r2SCAN ΔSCF on HSE06 geometries predicts that an O atom (bonded to 3 Ga at 1.88 to 2.00 Å; 2.9 Å from the defect's centre; 4.8 Å into the amorphous InGaZnO4 from the other interface) at an O vacancy (charge 0; 6.5 Å into the amorphous InGaZnO4 from the interface) in a stack of amorphous HfO2 on amorphous InGaZnO4 (remark: atoms' shifts narrowly missed their lab check; one small model of the interface) has a ΔE_B(O 1s) referenced to the average line position inside the a-InGaZnO4 layer without the defect of 0.70 eV.